DFT results

Task: estimate the transition-state theory on r²SCAN+rVV10 (no better than guessing on published processes) result for the initial uptake of tetrakis(ethylmethylamido)hafnium after the inhibitor butanethiol (100 Pa; a full layer wherever it stays) on bare Cu(111) as against amorphous SiO<sub>2</sub> with 4.1 × 10¹⁴ OH/cm² (precursor gas at 10 Pa) (remark: this method missed its lab check on sticking probabilities; first steps on ideal surfaces, not a film's selectivity; one patch of a glass that a learned potential made; the limits are for a further step that takes 1 s or no time; the slab has a lower form; this approach missed its lab check on selectivity; uptake on Cu(111) is rough; uptake on SiO2 may be too high).
Answer: lower estimate of log10 of the relative uptake rate, Cu(111) vs. SiO<sub>2</sub>, at T = 150 °C -41.6, lower estimate of log10 of the relative uptake rate, Cu(111) vs. SiO<sub>2</sub>, at T = 250 °C -35.2, upper limit of log10 of the uptake rate on Cu(111) over that on SiO<sub>2</sub> at 150 °C -33.9 and upper limit of log10 of the uptake rate on Cu(111) over that on SiO<sub>2</sub> at 250 °C -29.0